PBE spin-spin tensor gives NV⁻ in 3C-SiC with side Sn and back Sn+Sn at (+1.3, +1.3, 0)% strain a D value of 1543 MHz and an E of 144 MHz.
PBE spin-spin tensor predicts that the NV⁻ center in diamond with one Si atom at a side site under (+1, +1, +0.5)% strain has a D value of 2944 MHz and an E of 436 MHz.